First-principles data

formula	symmetry	system	functional	3D migration barrier [eV]
CaAl2Ge2	P-3m1	Al diffusing interstitially, path: the easiest that leads in all three directions	r2SCAN on a learned potential's paths	2.57
Ni7Pd5	C2/m	vacancy-mediated Ni self-diffusion, path: the easiest that leads in all three directions	r2SCAN on a learned potential's paths	1.68